Calculated properties

- FeTaV2O8 (space group P1): r2SCAN+U ΔH_f -2.50 eV atom⁻¹
- Na2WTcO6 (space group P-1): r²SCAN ΔH_f -2.06 eV atom⁻¹
- MnPd2O6 (space group Pm): r2SCAN+U ΔH_f -0.95 eV atom⁻¹
- RhVO4 (space group Cmm2): r²SCAN ΔH_f -1.82 eV atom⁻¹
- Rb3TaTe5 (space group P-62m): r2SCAN+rVV10 ΔH_f -0.84 eV atom⁻¹
- TiNb (space group Fd-3m): PBE ΔH_f 0.04 eV atom⁻¹
- Os2B (space group P63/mmc), no spin: r²SCAN ΔH_f -0.12 eV atom⁻¹
- Fe8Rh3Al (space group Imm2): r²SCAN ΔH_f -0.27 eV atom⁻¹